DFT results

orthorhombic FeSO4 (Pnma, orthorhombic) by r2SCAN+U => c-axis hole effective mass 45 m₀
Mn3(PO4)2 (P-1) by r2SCAN+U => hole mass 6° off the a-axis 11 m₀, effective mass of holes at an angle of 17° to [1−1−1] 41 m₀
Y3Ge6N11 (P4bm) by r2SCAN => in-plane (ab) hole effective mass 4.0 m₀, c-axis hole effective mass 1.3 m₀
monoclinic UNaBr4 (C2/m, monoclinic) by r2SCAN+rVV10 => hole effective mass along [010] 2.7 m₀
monoclinic Cr2FeNaO8 (C2/m, monoclinic) by r2SCAN+U => hole effective mass along [010] 1.7 m₀, effective mass of holes at an angle of 10° to [10−1] 2.6 m₀, effective mass of holes at an angle of 23° to [101] 14 m₀
KNiIrF6 (Imma) by r2SCAN+U => hole eff. mass (a direction) 2.2 m₀
trigonal VBrCl (P3m1, trigonal) by r2SCAN+U+rVV10 => in-plane (ab) hole effective mass 8.5 m₀, c-axis hole effective mass 36 m₀
C12H20AuF6N4Sb (P-1) by r2SCAN+rVV10 => hole effective mass mh* at 17° from the b* axis 1.7 m₀, hole mass 17° off the a-axis 8.7 m₀
orthorhombic Ta2Ba2O7 (Cmcm, orthorhombic) by r2SCAN => c-axis hole effective mass 1.6 m₀, hole effective mass along [010] 2.0 m₀, hole eff. mass (a direction) 4.7 m₀
orthorhombic VNiMg14O16 (Pmmm, orthorhombic) by r2SCAN+U => hole eff. mass (a direction) 37 m₀, c-axis hole effective mass 37 m₀
monoclinic PaNi2Rb3O6 (C2/m, monoclinic) by r2SCAN+U => hole effective mass at 3° from the a* axis 3.0 m₀, hole effective mass along [010] 3.5 m₀, hole mass 3° off the c-axis 7.0 m₀
monoclinic BaSO3 (Pm, monoclinic) by r2SCAN => hole mass 2° off the a-axis 1.9 m₀, m* of holes at 2° from the normal to (001) 4.8 m₀, hole effective mass along [010] 5.2 m₀
orthorhombic UAuCsS3 (Cmcm, orthorhombic) by r2SCAN+rVV10 => hole eff. mass (a direction) 3.0 m₀, c-axis hole effective mass 5.1 m₀
CsGeNbS5 (P-1) by r2SCAN+rVV10 => hole effective mass mh* at 14° from [010] 2.2 m₀, hole effective mass at 19° from the a* axis 3.0 m₀, m* of holes at 7° from the normal to (001) 4.4 m₀
CsIO4 (Pnma) by r2SCAN => hole effective mass along [010] 5.9 m₀, c-axis hole effective mass 42 m₀
LiAu2F8 (C2/m) by r2SCAN+rVV10 => hole mass 3° off the a-axis 3.9 m₀, hole effective mass along [010] 4.8 m₀, m* of holes at 3° from the normal to (001) 18 m₀
Na3Tl2NiO6 (C2/m) by r2SCAN+U => hole effective mass along [010] 2.5 m₀, hole effective mass at 13° from the a* axis 6.1 m₀, hole mass 13° off the c-axis 9.9 m₀
C15H9BrN2O (P-1) by r2SCAN+rVV10 => hole mass 19° off the c-axis 2.6 m₀, hole effective mass mh* at 12° from [010] 19 m₀
triclinic Bi2Ca2O5 (P-1, triclinic) by r2SCAN => hole effective mass mh* at 19° from the b* axis 3.7 m₀, hole effective mass at 41° from the a* axis 5.3 m₀, hole mass 25° off the c-axis 16 m₀
rhombohedral TlLi2NaBr6 (R3, rhombohedral) by r2SCAN+rVV10 => in-plane (ab) hole effective mass 3.0 m₀, c-axis hole effective mass 4.2 m₀
triclinic CaPdO5As (P-1, triclinic) by r2SCAN => hole effective mass mh* at 5° from [010] 1.7 m₀, hole mass 24° off the c-axis 7.8 m₀, hole effective mass at 8° from the a* axis 17 m₀
Mg4NiO4(OH)2 (P-3m1) by r2SCAN+U+rVV10 => in-plane (ab) hole effective mass 1.8 m₀
Li2MnF5 (C2/c) by r2SCAN+U => hole effective mass along [010] 10 m₀, hole mass 3° off the c-axis 16 m₀
triclinic NaCm(SO4)2 (P-1, triclinic) by r2SCAN => hole mass 14° off the c-axis 4.8 m₀, hole effective mass mh* at 14° from the b* axis 18 m₀, hole mass 3° off the a-axis 30 m₀